DFT results

compound; space group; system; method; result
Zr4TiZn; P4/mmm; -; HSEsol; near-Fermi-level density of states (DOS, window half-width ≈ 0.2 eV) 1.004 states/eV per atom
Hf3S4Te2; P3m1; -; rVV10; "near-Fermi-level density of states (DOS, window half-width ≈ 0.2 eV) 0.262 states/eV per atom; arithmetic mean of the Voigt and Reuss shear moduli 20.76 GPa; Hill-averaged Young's modulus 51.67 GPa; C11 100.9 GPa; C12 19.96 GPa; C13 12.39 GPa"
SrPdAg4; P-6m2; on the lattice of SrPdCu4; r²SCAN; near-Fermi-level density of states (DOS, window half-width ≈ 0.2 eV) 0.223 states/eV per atom
cubic Ba2Rh; Fm-3m; -; GGA-PBEsol; "near-Fermi-level density of states (DOS, window half-width ≈ 0.2 eV) 0.796 states/eV per atom; ⟨vF⟩ 4.032 10⁵ m/s"